compound & case & method & remark & transition-state level, with the zero of energy at the separated reactants [eV] \\
\hline
methylated amorphous SiO2 (a model of SiOCH), with 2.8 Si-CH3 and 1.4 OH per nm² & reaction O-H* + benzaldehyde → O-(benzaldehyde·H)*, 1.45 nm² cell & r2SCAN+rVV10 & this method missed its lab check on barriers; one patch of a glass that a learned potential made; the slab may have a lower form & 0.72 \\